beta-Mg2P2O7 | GGA-PBEsol | hole mass (harmonic mean over directions): 2.198 m_e
Na5Sr2As3 (#139) | GGA-PBE (remark: doubtful: the gap is so narrow that the bands may be inverted) | hole mass (harmonic mean over directions): 0.751 m_e
nitratine (NaNO3) (#167) | r2SCAN meta-GGA (remark: doubtful) | hole mass (harmonic mean over directions): 6.869 m_e
ordered Hf0.5Zr0.25Ti0.25O2 (#8), at 8 GPa | GGA-PBEsol | hole mass (harmonic mean over directions): 2.490 m_e